Relaxed structures from a DFT study of these cases:
- C on O's site with added H near the interface of amorphous Al2O3 on amorphous InGaZnO4
- C on O's site near the interface of amorphous Al2O3 on amorphous InGaZnO4

They can include metastable forms and reference structures, such as a clean host or a free molecule. Learned potentials proposed many of the starting structures, and made any amorphous part.

A periodic cell (Al52CGa20In20O157Zn20, charge +4), relaxed in r2SCAN:
270
Lattice="11 0 0 0 11 0 0 0 25.6374" pbc="T T T"
O 0.204 9.908 0.257
In 2.716 4.019 0.518
O 7.478 8.919 0.548
Ga 8.936 3.039 0.556
Zn 3.613 0.569 0.772
O 1.344 7.546 0.932
In 10.973 5.963 0.985
O 9.144 4.809 1.139
O 4.053 5.585 1.103
Ga 5.805 4.962 1.197
In 3.379 7.643 1.203
In 9.484 8.865 1.176
O 5.874 3.089 1.33
O 3.011 2.258 1.683
O 3.218 9.767 1.669
O 0.518 0.838 1.797
Zn 1.389 9.996 1.923
Zn 6.79 10.076 1.887
O 1.145 4.544 2.076
O 5.297 0.204 2.223
O 9.413 2.228 2.172
Zn 0.337 2.793 2.173
O 9.754 7.223 2.522
O 8.72 10.355 2.529
Ga 5.773 1.89 2.651
O 6.507 5.557 2.825
Zn 8.574 5.553 2.908
Ga 10.153 0.44 3.02
O 4.436 7.684 3.047
Ga 2.846 1.997 3.506
O 0.257 9.657 3.46
In 4.223 9.863 3.598
O 1.339 6.749 3.666
O 7.165 1.7 3.793
O 4.609 2.579 3.946
Zn 8.721 2.749 3.922
Ga 1.457 4.897 3.929
Ga 10.87 7.833 3.928
O 6.343 9.386 3.873
O 1.342 2.923 4.058
Zn 5.15 4.597 4.113
O 2.8 0.328 4.2
O 9.371 4.455 4.338
In 6.19 7.332 4.289
Zn 3.135 7.023 4.425
O 3.306 5.019 4.537
In 7.68 10.83 4.626
O 9.958 1.249 4.677
Zn 1.486 10.039 4.994
O 3.07 8.827 5.143
O 7.95 6.874 5.198
O 6.361 3.991 5.485
Ga 5.636 2.28 5.618
Zn 0.068 2.878 5.63
O 10.727 7.989 5.713
O 0.91 4.872 5.796
O 6.422 0.708 6.048
O 5.023 6.779 6.029
O 8.921 10.041 5.985
In 8.359 4.955 6.076
In 2.766 4.063 6.467
O 4.044 2.305 6.593
Zn 0.385 6.474 6.746
In 8.806 8.141 6.822
O 0.988 10.653 6.766
In 9.977 0.504 7.03
In 3.956 8.277 7.03
Zn 2.727 0.831 7.096
O 1.427 2.513 7.106
O 9.655 2.669 7.064
O 4.179 10.341 7.423
Zn 5.664 5.463 7.466
O 9.547 6.173 7.462
O 1.867 7.587 7.601
O 7.393 4.504 7.862
O 6.992 8.735 7.851
Ga 0.911 9.178 7.909
In 6.383 10.788 7.899
O 4.022 4.513 8.025
O 8.376 0.432 8.447
O 10.186 8.873 8.485
O 6.008 1.906 8.619
In 8.011 2.606 8.584
Ga 4.338 2.7 8.565
In 0.219 3.106 8.769
O 3.268 1.17 9.083
Zn 8.561 5.537 9.104
O 4.213 8.277 9.14
O 10.865 1.027 9.187
O 5.918 6.103 9.339
Ga 3.84 10.165 9.348
O 1.936 9.715 9.395
Zn 2.27 7.526 9.614
O 9.452 3.844 9.676
In 6.329 8.131 9.745
Zn 1.555 0.548 9.951
O 1.668 3.928 9.979
O 5.635 10.436 9.965
Ga 10.006 7.949 10.117
O 8.333 7.099 10.25
In 9.319 0.239 10.425
O 4.508 3.393 10.399
Ga 4.707 5.26 10.408
O 0.489 6.935 10.387
Zn 5.957 1.443 10.59
O 7.879 1.79 10.667
O 3.19 6.343 10.812
Ga 2.83 3.017 11.182
O 9.722 9.392 11.268
O 2.079 1.407 11.555
In 1.19 5.344 11.618
In 9.139 3.054 11.733
O 3.442 9.355 11.748
Zn 7.522 6.392 12.019
Ga 4.234 7.492 11.981
O 5.938 8.44 11.991
O 5.417 5.908 12.074
O 10.055 1.027 12.33
O 5.138 1.247 12.289
O 0.004 3.62 12.295
Zn 5.074 10.331 12.308
O 8.124 4.674 12.475
O 2.772 4.174 12.591
Ga 0.826 1.3 12.86
Ga 9.802 8.995 13.078
Ga 2.289 9.152 13.212
O 8.33 7.801 13.281
Zn 4.322 4.846 13.442
O 0.539 8.329 13.367
O 3.211 7.399 13.476
O 0.471 5.657 13.602
Ga 5.957 2.029 13.685
O 7.829 2.218 13.742
O 1.502 10.799 13.726
Ga 6.708 8.483 13.809
O 5.87 3.832 14.038
Al 0.025 4.018 14.083
Al 7.713 4.112 14.091
O 6.288 10.241 14.055
O 0.598 2.294 14.373
O 9.498 10.074 14.538
Al 0.63 7.039 14.595
In 9.352 1.181 14.803
O 9.386 3.847 14.875
O 7.438 5.626 15.075
O 3.075 9.299 15.051
O 5.71 7.651 15.229
O 4.092 5.736 15.315
Al 3.595 7.561 15.281
O 5.349 1.486 15.385
Al 1.885 10.529 15.451
O 10.218 7.348 15.598
O 1.945 6.804 15.705
Al 6.224 10.975 15.66
O 3.039 3.415 15.751
Al 5.784 5.764 15.822
O 0.67 4.278 15.92
Al 1.367 2.538 16.045
Al 2.425 5.076 16.035
Al 8.664 6.575 15.981
Al 9.802 9.091 16.023
O 7.853 0.395 16.246
O 2.218 1.021 16.24
O 8.16 8.317 16.299
O 0.459 9.778 16.268
Al 4.594 2.817 16.352
O 10.495 1.943 16.599
Al 9.794 3.661 16.667
O 5.706 4.171 16.776
O 5.555 9.808 16.795
Al 6.506 8.258 16.916
O 8.973 5.27 17.194
O 8.068 2.935 17.279
O 3.928 7.716 17.253
O 6.625 6.432 17.39
Al 7.248 4.461 17.597
O 2.741 10.256 17.744
Al 7.888 1.262 17.782
O 2.426 5.255 17.829
Al 4.171 9.367 17.774
O 4.282 1.988 17.881
O 1.561 2.635 18.013
Al 0.997 9.677 17.951
Al 2.637 1.114 18.062
Al 2.7 6.924 18.282
O 1.329 8.013 18.415
O 10.149 9.233 18.448
Al 10.866 1.866 18.544
O 10.402 3.677 18.456
O 6.479 0.62 18.689
O 6.756 8.546 18.7
O 0.825 0.252 18.763
O 9.28 0.949 18.818
Al 1.196 4.311 18.751
Al 7.221 6.847 19.145
Al 9.463 5.129 19.158
Al 10.683 7.612 19.155
O 7.489 4.851 19.322
O 0.233 5.85 19.277
O 8.985 6.918 19.274
Al 5.086 1.617 19.425
O 4.547 9.417 19.575
Al 9.505 10.409 19.638
Al 6.381 10.017 19.713
O 3.302 0.997 19.881
O 3.477 6.773 19.899
O 0.455 1.976 20.34
O 5.983 2.901 20.411
O 1.962 4.168 20.419
O 6.009 6.481 20.428
O 8.005 10.179 20.491
Al 1.039 0.292 20.582
Al 4.813 7.815 20.703
Al 6.26 4.721 20.83
O 2.112 9.83 20.842
Al 3.772 10.557 20.822
O 5.525 0.431 20.927
O 9.79 4.712 20.856
O 0.06 7.856 20.867
Al 2.977 5.489 21.035
O 10.463 10.504 21.101
Al 10.966 6.082 21.336
O 6.09 8.899 21.412
Al 1.268 2.934 21.515
Al 6.628 1.772 21.671
O 4.452 4.69 21.737
Al 1.64 8.227 21.683
O 1.711 6.348 21.918
O 3.602 8.234 22.05
Al 7.486 9.656 22.061
O 8.354 2.182 22.18
Al 9.155 3.831 22.202
O 7.361 4.638 22.268
O 1.179 0.634 22.419
O 2.739 2.58 22.566
O 0.017 3.386 22.657
O 10.082 6.212 22.84
Al 10.898 10.473 22.796
O 7.145 0.185 23.024
Al 4.238 3.413 22.952
O 3.833 10.835 22.961
O 5.6 2.209 23.096
O 8.395 8.898 23.348
O 0.747 8.957 23.251
Al 2.511 1.03 23.408
Al 3.901 9.047 23.552
Al 5.482 0.234 23.741
Al 8.48 1.253 23.717
Al 9.336 7.404 23.727
O 4.411 6.259 23.886
Al 7.611 5.086 23.962
O 9.985 0.368 24.055
O 9.113 4.137 24.096
O 5.575 9.345 24.121
Al 10.892 3.864 24.301
O 7.709 6.793 24.32
Al 7.03 8.422 24.589
O 4.136 3.458 24.714
C 5.034 6.706 24.714
O 2.857 8.538 24.828
O 1.988 0.847 25.038
Al 1.007 8.482 25.016
O 7.72 2.039 25.133
O 6.468 4.504 25.124
O 1.078 4.859 25.076
Al 5.827 2.67 25.164
O 10.255 7.62 25.213
O 5.16 0.96 25.268
O 10.683 2.501 25.472
Al 0.274 0.754 25.563

A periodic cell (Al52CGa20In20O157Zn20, charge +4), relaxed in r2SCAN:
270
Lattice="11 0 0 0 11 0 0 0 25.6374" pbc="T T T"
O 0.147 9.925 0.198
Ga 8.746 3.272 0.302
In 2.474 3.849 0.319
O 4.173 6.092 0.389
O 7.368 9.184 0.462
Zn 3.597 0.622 0.758
Zn 6.678 10.944 0.802
O 1.285 7.729 1.04
O 8.629 5.002 1.135
In 10.939 6.1 1.066
In 9.35 8.997 1.111
Ga 6.747 4.888 1.222
O 5.945 3.192 1.297
In 3.327 7.867 1.257
O 3.091 2.32 1.669
O 9.527 2.502 1.739
O 3.255 9.922 1.743
O 0.534 0.83 1.768
Zn 1.371 9.954 1.805
O 1.131 4.613 2.026
Zn 0.415 2.782 2.062
O 5.486 0.285 2.271
O 9.754 7.334 2.512
O 8.816 10.46 2.529
Ga 5.849 2.014 2.671
O 6.488 5.652 2.868
O 4.44 7.719 3.016
Ga 10.357 0.275 3.125
Zn 8.573 5.889 3.301
Ga 2.919 2.064 3.503
O 0.41 9.684 3.498
Zn 8.94 2.805 3.582
O 1.333 6.768 3.625
In 4.318 9.953 3.623
O 7.336 1.845 3.668
Ga 1.465 4.919 3.903
Ga 10.918 7.897 3.921
O 4.676 2.657 3.952
O 1.393 2.975 3.991
Zn 5.17 4.672 4.067
O 2.91 0.422 4.258
O 9.458 4.468 4.319
Zn 3.127 7.059 4.393
In 6.141 7.397 4.383
O 6.164 9.436 4.412
In 7.627 10.892 4.416
O 3.317 5.066 4.492
O 10.1 1.374 4.554
Zn 1.617 10.122 5.026
O 7.988 6.808 5.073
O 3.085 8.841 5.115
O 6.356 4.106 5.497
Zn 0.108 2.925 5.589
Ga 5.668 2.394 5.667
O 10.703 7.994 5.692
O 0.942 4.917 5.779
O 8.92 10.098 5.804
O 6.593 0.892 6.002
In 8.414 4.838 6.099
O 5 6.767 6.061
In 2.791 4.13 6.472
O 4.064 2.367 6.596
In 8.808 8.195 6.745
O 0.966 10.698 6.746
Zn 0.369 6.498 6.756
In 9.935 0.546 6.915
O 9.648 2.722 7.007
In 3.948 8.308 7
Zn 2.728 0.901 7.077
O 1.442 2.561 7.077
O 4.198 10.392 7.344
O 9.514 6.19 7.418
Zn 5.686 5.47 7.471
O 1.847 7.628 7.581
O 7.009 8.741 7.78
In 6.41 10.802 7.765
O 7.392 4.485 7.879
Ga 0.897 9.226 7.901
O 4.03 4.543 8.048
O 8.403 0.43 8.387
O 10.174 8.88 8.456
O 6.012 1.898 8.61
In 8.019 2.587 8.586
Ga 4.358 2.726 8.589
In 0.229 3.11 8.76
O 3.276 1.182 9.066
Zn 8.561 5.543 9.093
O 4.206 8.318 9.093
O 10.89 1.039 9.158
O 5.917 6.138 9.335
Ga 3.866 10.216 9.263
O 1.955 9.748 9.364
Zn 2.272 7.568 9.607
O 9.457 3.839 9.66
In 6.327 8.174 9.71
O 5.677 10.418 9.859
Zn 1.567 0.563 9.969
O 1.673 3.917 9.983
Ga 10.004 7.942 10.092
O 8.328 7.106 10.229
In 9.366 0.223 10.386
O 4.509 3.413 10.403
Ga 4.702 5.282 10.398
O 0.491 6.933 10.368
Zn 6 1.345 10.566
O 7.91 1.748 10.643
O 3.191 6.373 10.798
Ga 2.837 3.015 11.194
O 9.744 9.381 11.254
O 2.097 1.397 11.582
In 1.188 5.343 11.623
In 9.141 3.028 11.732
O 3.402 9.35 11.786
Zn 7.508 6.373 11.999
Ga 4.221 7.5 11.99
O 5.908 8.463 11.977
O 5.418 5.918 12.068
O 10.08 1.012 12.306
O 5.159 1.222 12.26
O 10.985 3.639 12.293
Zn 5.002 10.322 12.38
O 8.119 4.655 12.464
O 2.785 4.191 12.578
Ga 0.836 1.262 12.888
Ga 9.788 8.972 13.067
O 8.301 7.8 13.249
Ga 2.262 9.12 13.251
Zn 4.332 4.851 13.44
O 0.515 8.287 13.387
O 3.209 7.377 13.494
O 0.523 5.615 13.639
Ga 5.95 2.01 13.677
O 7.825 2.188 13.733
Ga 6.679 8.461 13.801
O 1.461 10.759 13.78
O 5.87 3.811 14.017
Al 0.016 3.993 14.093
Al 7.71 4.098 14.086
O 6.236 10.213 14.072
O 0.65 2.311 14.363
O 9.496 10.038 14.543
Al 0.614 7.003 14.625
In 9.3 1.138 14.837
O 9.377 3.817 14.881
O 7.422 5.607 15.074
O 3.045 9.266 15.084
O 5.696 7.637 15.24
O 4.085 5.71 15.319
Al 3.584 7.535 15.306
O 5.318 1.468 15.371
Al 1.842 10.472 15.512
O 10.179 7.287 15.594
O 1.931 6.784 15.734
Al 6.163 10.946 15.675
O 3.012 3.381 15.756
Al 5.774 5.745 15.837
O 0.643 4.241 15.997
Al 2.422 5.051 16.042
Al 8.63 6.527 16.035
Al 9.788 9.028 16.012
Al 1.347 2.496 16.058
O 7.801 0.334 16.253
O 2.184 0.972 16.277
O 8.151 8.289 16.331
O 0.429 9.704 16.345
Al 4.563 2.787 16.36
O 10.471 1.88 16.573
Al 9.769 3.598 16.69
O 5.685 4.141 16.773
O 5.512 9.783 16.824
Al 6.489 8.247 16.936
O 8.917 5.19 17.212
O 8.026 2.854 17.267
O 3.919 7.681 17.289
O 6.613 6.419 17.392
Al 7.23 4.383 17.6
Al 7.856 1.192 17.795
O 2.488 5.214 17.823
Al 4.152 9.324 17.832
O 2.712 10.202 17.793
O 4.248 1.949 17.881
O 1.514 2.578 18.041
Al 2.598 1.059 18.098
Al 0.961 9.602 18.05
Al 2.7 6.878 18.326
O 10.317 3.549 18.501
Al 10.84 1.796 18.605
O 1.35 7.97 18.576
O 10.157 9.11 18.552
O 6.441 0.579 18.713
Al 1.165 4.299 18.651
O 6.731 8.527 18.73
O 0.802 0.202 18.847
O 9.26 0.855 18.803
O 0.147 5.754 18.992
Al 9.451 5.067 19.191
Al 7.188 6.815 19.151
O 7.414 4.773 19.326
O 8.928 6.842 19.329
Al 10.668 7.465 19.265
Al 5.046 1.561 19.422
Al 9.456 10.317 19.64
O 4.542 9.366 19.652
Al 6.36 9.988 19.777
O 3.318 0.949 19.887
O 3.449 6.755 19.958
O 1.988 4.188 20.314
O 5.907 2.85 20.419
O 5.949 6.437 20.409
O 0.428 1.915 20.454
O 7.961 10.194 20.51
Al 0.917 0.198 20.715
Al 6.153 4.663 20.726
Al 4.815 7.792 20.772
O 9.729 4.694 20.924
O 2.06 9.767 20.891
Al 3.714 10.512 20.851
O 5.522 0.374 20.975
O 0.021 7.517 21.014
Al 2.954 5.473 21.066
O 10.395 10.367 21.103
Al 1.338 2.986 21.427
O 6.162 8.812 21.526
Al 6.616 1.724 21.654
Al 10.999 5.787 21.747
Al 1.603 8.122 21.728
O 4.402 4.62 21.754
O 1.763 6.268 22.092
O 3.588 8.178 22.086
Al 7.6 9.61 22.117
O 8.235 2.346 22.187
O 7.175 4.781 22.256
Al 8.888 4.12 22.358
O 2.709 2.406 22.514
O 0.979 0.433 22.56
O 0.463 3.969 22.564
Al 4.164 3.303 22.915
Al 10.585 10.213 22.87
O 3.799 10.791 22.884
O 7.206 0.174 23.049
O 9.015 9.043 23.026
O 5.551 2.142 23.101
O 9.744 5.905 23.076
O 0.724 8.813 23.27
Al 2.404 0.861 23.359
Al 5.474 0.224 23.64
Al 3.815 9.034 23.56
Al 8.525 1.442 23.722
Al 6.674 5.609 23.681
Al 9.24 7.422 23.738
O 4.983 6.219 23.977
O 9.97 0.504 24.155
O 9.37 3.488 24.155
Al 0.116 3.893 24.238
O 7.496 7.106 24.154
O 5.438 9.405 24.185
O 4.106 3.429 24.696
O 2.812 8.535 24.866
O 2.15 0.541 25.033
O 6.663 4.443 24.991
Al 6.412 8.217 25.021
Al 0.968 8.483 25.017
Al 5.803 2.704 25.135
O 0.975 5.167 25.092
O 7.592 1.913 25.214
C 4.962 6.657 25.188
O 5.255 0.891 25.287
O 0.635 2.594 25.337
O 10.143 7.611 25.262
Al 0.392 0.767 25.49

A periodic cell (Al52CGa20In20O157Zn20, charge +3, net moment 1 μB), relaxed in r2SCAN:
270
Lattice="11 0 0 0 11 0 0 0 25.6374" pbc="T T T"
O 0.198 9.911 0.242
In 2.715 4.022 0.53
O 7.45 8.908 0.546
Ga 8.925 3.027 0.57
Zn 3.613 0.572 0.785
O 1.345 7.546 0.918
In 10.973 5.962 0.991
O 9.138 4.803 1.119
O 4.058 5.588 1.089
Ga 5.809 4.964 1.192
In 3.383 7.652 1.2
In 9.463 8.861 1.171
O 5.88 3.086 1.319
O 3.007 2.256 1.692
O 3.203 9.783 1.672
O 0.509 0.835 1.795
Zn 1.371 9.981 1.919
Zn 6.774 10.056 1.907
O 1.138 4.54 2.079
O 5.291 0.215 2.222
O 9.404 2.223 2.179
Zn 0.331 2.787 2.198
O 9.75 7.222 2.516
O 8.708 10.357 2.522
Ga 5.771 1.899 2.654
O 6.514 5.558 2.816
Zn 8.567 5.55 2.894
Ga 10.149 0.425 3.027
O 4.432 7.697 3.047
Ga 2.849 2.003 3.518
O 0.245 9.661 3.465
In 4.211 9.869 3.607
O 1.323 6.75 3.661
O 7.149 1.73 3.82
O 4.609 2.598 3.947
Zn 8.729 2.752 3.935
Ga 1.445 4.9 3.937
Ga 10.854 7.832 3.934
O 6.334 9.404 3.889
O 1.334 2.922 4.06
Zn 5.145 4.624 4.107
O 2.805 0.343 4.245
O 9.378 4.466 4.332
In 6.194 7.338 4.299
Zn 3.125 7.03 4.41
O 3.294 5.027 4.545
In 7.675 10.844 4.637
O 9.954 1.248 4.679
Zn 1.476 10.034 5.001
O 7.964 6.898 5.212
O 3.054 8.825 5.152
O 6.345 4.032 5.504
Ga 5.656 2.303 5.611
Zn 0.079 2.88 5.641
O 10.742 8.005 5.724
O 0.905 4.872 5.808
O 5.03 6.778 6.045
O 8.92 10.047 5.993
O 6.46 0.749 6.082
In 8.364 4.977 6.069
In 2.778 4.085 6.48
O 4.064 2.323 6.601
Zn 0.39 6.478 6.751
In 8.811 8.149 6.828
O 0.991 10.663 6.779
In 9.978 0.503 7.036
In 3.956 8.273 7.03
Zn 2.744 0.839 7.07
O 1.447 2.521 7.114
O 9.674 2.662 7.081
Zn 5.678 5.449 7.447
O 4.195 10.344 7.42
O 9.556 6.183 7.474
O 1.867 7.588 7.619
O 7.409 4.498 7.862
O 7.004 8.751 7.869
Ga 0.913 9.181 7.911
In 6.391 10.796 7.913
O 4.029 4.519 8.061
O 8.384 0.434 8.471
O 10.19 8.885 8.502
O 6.015 1.91 8.644
In 8.02 2.605 8.584
Ga 4.342 2.697 8.567
In 0.226 3.112 8.767
O 3.271 1.169 9.079
Zn 8.564 5.542 9.101
O 4.218 8.284 9.149
O 10.864 1.044 9.228
O 5.931 6.1 9.332
Ga 3.845 10.175 9.335
O 1.943 9.718 9.4
Zn 2.27 7.542 9.624
O 9.457 3.851 9.683
In 6.331 8.127 9.74
Zn 1.564 0.553 9.946
O 1.669 3.933 9.992
O 5.625 10.447 9.993
Ga 10.006 7.955 10.126
O 8.338 7.099 10.262
In 9.319 0.242 10.447
O 4.51 3.388 10.415
Ga 4.698 5.258 10.373
O 0.492 6.951 10.414
Zn 5.954 1.468 10.603
O 7.884 1.793 10.69
O 3.188 6.34 10.809
Ga 2.829 3.02 11.189
O 9.724 9.395 11.291
O 2.082 1.407 11.56
In 1.194 5.349 11.621
In 9.146 3.072 11.724
O 3.444 9.34 11.759
Zn 7.51 6.386 12.009
Ga 4.235 7.485 11.977
O 5.943 8.431 11.998
O 5.414 5.9 12.058
O 5.131 1.246 12.299
O 0.005 3.626 12.298
Zn 5.09 10.326 12.266
O 10.047 1.03 12.392
O 8.118 4.673 12.483
O 2.766 4.172 12.605
Ga 0.836 1.298 12.867
Ga 9.803 8.979 13.094
Ga 2.295 9.143 13.216
O 8.334 7.783 13.298
Zn 4.326 4.849 13.425
O 0.545 8.325 13.386
O 3.217 7.385 13.48
O 0.479 5.658 13.615
Ga 5.947 2.03 13.691
O 1.51 10.794 13.73
O 7.813 2.219 13.76
Ga 6.71 8.478 13.805
O 5.863 3.835 14.051
Al 0.037 4.016 14.084
Al 7.714 4.102 14.095
O 6.301 10.237 14.051
O 0.638 2.309 14.371
Al 0.637 7.037 14.611
O 9.501 10.054 14.557
In 9.352 1.164 14.772
O 9.396 3.841 14.87
O 7.443 5.612 15.084
O 3.083 9.291 15.055
O 5.713 7.64 15.228
O 4.095 5.728 15.32
Al 3.605 7.553 15.28
O 5.349 1.477 15.391
Al 1.895 10.525 15.449
O 10.228 7.342 15.621
O 1.954 6.802 15.718
Al 6.231 10.968 15.653
O 3.045 3.41 15.758
Al 5.786 5.749 15.818
O 0.675 4.276 15.931
Al 1.376 2.534 16.043
Al 2.433 5.071 16.036
Al 8.669 6.569 15.979
Al 9.807 9.086 16.052
O 7.858 0.388 16.24
O 2.227 1.016 16.242
O 8.161 8.305 16.305
O 0.473 9.773 16.266
Al 4.598 2.811 16.354
O 10.501 1.933 16.587
Al 9.799 3.65 16.66
O 5.707 4.162 16.781
O 5.56 9.802 16.788
Al 6.505 8.247 16.911
O 8.977 5.261 17.192
O 8.07 2.929 17.275
O 3.938 7.713 17.255
O 6.622 6.422 17.39
Al 7.253 4.456 17.593
O 2.75 10.253 17.745
Al 7.892 1.255 17.773
O 2.437 5.247 17.831
Al 4.179 9.364 17.772
O 4.285 1.983 17.883
Al 1.01 9.674 17.946
O 1.564 2.628 18.011
Al 2.642 1.111 18.062
Al 2.704 6.92 18.275
O 10.402 3.665 18.45
O 1.333 8.009 18.404
O 10.143 9.227 18.42
Al 10.868 1.857 18.536
O 6.484 0.613 18.681
Al 1.195 4.306 18.74
O 6.754 8.54 18.695
O 0.826 0.245 18.758
O 9.282 0.939 18.808
Al 9.465 5.124 19.147
Al 7.22 6.841 19.141
Al 10.684 7.604 19.134
O 0.23 5.846 19.249
O 7.492 4.846 19.318
O 8.984 6.915 19.265
Al 5.091 1.609 19.423
O 4.547 9.415 19.572
Al 9.505 10.399 19.628
Al 6.383 10.01 19.712
O 3.302 0.993 19.879
O 3.474 6.772 19.895
O 0.455 1.973 20.332
O 5.985 2.897 20.401
O 1.955 4.169 20.411
O 6.004 6.476 20.42
O 8.009 10.168 20.487
Al 1.041 0.289 20.577
Al 4.811 7.813 20.697
Al 6.256 4.716 20.825
O 9.799 4.709 20.845
O 0.065 7.855 20.841
O 2.111 9.827 20.83
Al 3.772 10.555 20.825
O 5.529 0.427 20.916
Al 2.972 5.487 21.029
O 10.467 10.498 21.087
Al 10.959 6.089 21.329
O 6.09 8.895 21.399
Al 1.262 2.936 21.508
Al 6.63 1.77 21.667
O 4.447 4.688 21.727
Al 1.635 8.229 21.676
O 1.705 6.349 21.909
O 3.601 8.237 22.041
Al 7.479 9.656 22.063
O 8.356 2.186 22.168
Al 9.156 3.837 22.195
O 7.358 4.639 22.255
O 1.179 0.63 22.409
O 2.735 2.581 22.549
O 0.017 3.389 22.652
O 10.058 6.235 22.812
Al 10.895 10.472 22.788
Al 4.231 3.412 22.949
O 3.828 10.842 22.939
O 7.14 0.196 23.006
O 5.592 2.207 23.079
O 0.739 8.953 23.235
Al 2.506 1.037 23.404
O 8.372 8.895 23.352
Al 3.891 9.058 23.544
Al 5.478 0.241 23.732
Al 8.48 1.258 23.71
Al 9.321 7.407 23.729
O 4.361 6.243 23.886
O 9.976 0.362 24.034
Al 7.605 5.079 23.955
O 9.112 4.143 24.071
O 5.568 9.357 24.099
Al 10.883 3.852 24.305
O 7.704 6.784 24.317
Al 6.999 8.402 24.592
O 4.123 3.447 24.706
C 5.029 6.719 24.663
O 2.844 8.561 24.813
O 1.979 0.858 25.029
Al 0.998 8.484 25.009
O 7.715 2.043 25.119
O 6.45 4.498 25.101
O 1.069 4.849 25.074
Al 5.817 2.672 25.162
O 10.252 7.621 25.203
O 5.147 0.963 25.255
O 10.658 2.486 25.459
Al 0.271 0.752 25.567
